unsupported 6-cation-layer (010) slab cleaved from ferroelectric o-Hf0.5Zr0.5O2 (Pca21), spontaneous polarization along c, Hf/Zr/Hf/Zr plane sequence, top and bottom surfaces each with 3 H2O added per 27 Å² / PBEsol on r2SCAN+rVV10 geometries (remark: the same calculation in r2SCAN+rVV10 missed its lab check) / surface energy per unit area (mean of both faces, relative to the crystal and free H2O at 0 K) -0.5 J m⁻² / E_ads per H2O on the clean slab (negative if exothermic) -1.279 eV
free-standing (011) slab of antipolar orthorhombic (Pbca) HfO2 with 8 cation layers, indices based on a 10.0 × 5.2 × 5.0 Å unit cell, bare surfaces / r2SCAN on r2SCAN+rVV10 geometries (remark: not checked against measurements) / surface energy per unit area (mean of both faces) 1.9 J m⁻² / energy with respect to the bulk monoclinic (P21/c) phase 585.9 meV per cation / E(parent bulk) − E(monoclinic P21/c bulk) 44.1 meV per cation / absolute vacuum-level difference between the two surfaces 0.00 eV
unsupported 8-cation-layer (110) slab cleaved from ferroelectric o-ZrO2 (Pca21), top and bottom surfaces each losing 1 O per 37 Å² cell and gaining 2 Cl per O lost, polar direction c / r2SCAN+rVV10 (remark: not checked against measurements) / surface energy per unit area (mean of both faces, relative to the crystal and free HCl and H2O at 0 K) 0.7 J m⁻² / E − E_ref (ref.: bulk monoclinic P21/c with isolated HCl and H2O at 0 K) 229.8 meV per cation / E(parent bulk) − E(monoclinic P21/c bulk) 34.8 meV per cation / substitution energy per O replaced with 2 Cl, relative to the clean slab, with HCl as reactant and H2O as by-product (negative if exothermic) -2.813 eV / absolute vacuum-level difference between the two surfaces 0.00 eV / ionization energy shift with respect to the bare film (referenced to the bulk band edge, average of both faces) 2.67 eV